DFT results

With r2SCAN, we obtain for hexagonal Ir₆LaGe₃Si [P6̄m2, #187] a mean Bader basin volume (La) of 18.9 Å³, a mean Bader basin volume (Ir) of 18.1 Å³, a mean Bader basin volume (Ge) of 12.7 Å³ and a mean Bader basin volume (Si) of 7.3 Å³.
With r2SCAN, we obtain for rhombohedral Au₄PdIr₃La₈ [R3̄m, #166] a mean Bader basin volume (La) of 22.8 Å³, a mean Bader basin volume (Ir) of 32.4 Å³, a mean Bader basin volume (Pd) of 30.9 Å³ and a mean Bader basin volume (Au) of 34.9 Å³.